First-principles data

According to r2SCAN meta-GGA, Cu₂HfTeS₂ (C2/m, monoclinic) (remark: the crystal is unstable) has a S release energy relative to solid S of 0.31 eV per S atom.

At the r2SCAN+rVV10 level, BaLu₂S₄ (barium lutetium sulfide) (Cmcm, orthorhombic) (remark: the crystal is unstable) shows a S release energy relative to solid S of 3.58 eV per S atom.

According to r2SCAN+rVV10, ZrSnSeS₂ (Pnma, orthorhombic) (remark: the crystal is unstable) has a S release energy relative to solid S of 1.17 eV per S atom.

At the r2SCAN+rVV10 level, SnNb₃S₆ (tin niobium sulfide) (P6₃22, hexagonal) shows a S release energy relative to solid S of 1.07 eV per S atom and a weight loss as sulfur in the first decomposition step of 5.4 %.

According to r2SCAN+rVV10, Ba2LaGaS5 (Ima2) has a S release energy relative to solid S of 1.77 eV per S atom and a weight loss as sulfur in the first decomposition step of 3.0 %.

According to r2SCAN meta-GGA, TlInS2 (R-3m) has a S release energy relative to solid S of 1.33 eV per S atom and a weight loss as sulfur in the first decomposition step of 2.4 %.